Computed values

CHGNet 0.3.0 (machine-learned potential) run on PbHfO3 in Pbam, +1% uniaxial deformation along [010] finished: energy difference ΔE with respect to the unstrained lattice = 0.672 meV per atom, tension-positive uniaxial stress = 1.520 GPa
PET-OMAD-S (machine-learned potential) run on ordered Mg0.75Zn0.25O in Pm-3m, shear strain of +3.6% between the [001] and [110] directions finished: energy difference ΔE with respect to the unstrained lattice = 5.158 meV per atom, shearing stress = 4.807 GPa
r2SCAN+D3(BJ) run on Hf2TiS3Se3 in Cm, +1.5% biaxial strain in the (001) plane finished: energy difference ΔE with respect to the unstrained lattice = 4.770 meV per atom, ⟨σ∥⟩ (tension positive) = 2.326 GPa
PBEsol run on Ta2Si in I4/mcm, biaxial ε∥ = +1%, (100) plane (remark: doubtful: it includes the strain energy of another functional's geometry) finished: energy difference ΔE with respect to the unstrained lattice = -1.916 meV per atom
PET-OMat-S (machine-learned potential) run on TaNbC2 in P-6m2, +3% shear strain between [11-20] and [1-100] finished: energy difference ΔE with respect to the unstrained lattice = 4.010 meV per atom, shearing stress = 3.768 GPa
PBE run on In3GaAlSb5 in Cm, +1.5% uniaxial strain along [100] finished: energy difference ΔE with respect to the unstrained lattice = 1.583 meV per atom, tension-positive uniaxial stress = 1.011 GPa
PET-MAD-S 1.6+D3(BJ) (machine-learned potential) run on ZrSnS2Se2 in P3m1, +2% uniaxial deformation along [1-100], cell otherwise fixed finished: energy difference ΔE with respect to the unstrained lattice = 3.665 meV per atom, tension-positive uniaxial stress = 2.356 GPa
MACE-MPA-0 (machine-learned potential) run on monoclinic ZrO2 in P21/c, biaxial ε∥ = -1.6%, (010) plane finished: energy difference ΔE with respect to the unstrained lattice = 4.832 meV per atom, ⟨σ∥⟩ (tension positive) = -3.894 GPa
PBE run on ordered AlP0.5Sb0.5 in R3m, biaxial ε∥ = +2%, (0001) plane finished: energy difference ΔE with respect to the unstrained lattice = 7.842 meV per atom, ⟨σ∥⟩ (tension positive) = 2.495 GPa
MACE-MPA-0 (machine-learned potential) run on TiHfCN in R3m, +3.6% uniaxial strain along [0001] finished: energy difference ΔE with respect to the unstrained lattice = 16.95 meV per atom, tension-positive uniaxial stress = 13.64 GPa
MACE-MPA-0 (machine-learned potential) run on VWSi4 in C2/m, biaxial ε∥ = +3%, (001) plane finished: energy difference ΔE with respect to the unstrained lattice = 34.35 meV per atom, ⟨σ∥⟩ (tension positive) = 13.35 GPa
PBEsol run on GeSi2 in P-3m1, biaxial ε∥ = +2.4%, (0001) plane finished: energy difference ΔE with respect to the unstrained lattice = 14.48 meV per atom, ⟨σ∥⟩ (tension positive) = 4.467 GPa
PBEsol run on ordered Sn0.375Ge0.375Si0.25 in Pmm2, +1% uniaxial deformation along [010] finished: energy difference ΔE with respect to the unstrained lattice = 0.742 meV per atom, tension-positive uniaxial stress = 0.968 GPa
PBE run on ordered Ta0.2Nb0.8P in P-6m2, biaxial ε∥ = -2%, (0001) plane finished: energy difference ΔE with respect to the unstrained lattice = 12.48 meV per atom, ⟨σ∥⟩ (tension positive) = -6.132 GPa
PET-OMAD-S (machine-learned potential) run on SrAg4AsSb in R3m, -1.6% uniaxial deformation along [0001] finished: energy difference ΔE with respect to the unstrained lattice = 1.204 meV per atom, tension-positive uniaxial stress = -1.139 GPa
LDA run on h-BN in P63/mmc, (0001) plane strained biaxially by +1%, remaining dimensions unchanged finished: energy difference ΔE with respect to the unstrained lattice = 5.942 meV per atom, ⟨σ∥⟩ (tension positive) = 10.82 GPa